| crystal | theory | Hirshfeld charge on the W in the first reactant [e] | H-S distance (reacting bond in the second reactant) [Å] | H-S Mayer bond order (reacting bond in the second reactant) |
|---|---|---|---|---|
| gas-phase reaction between WOCl4 and H2S yielding the addition product W(OH)(SH)Cl4 | ωB97X-D3(BJ) | 0.69 | 1.34 | 0.99 |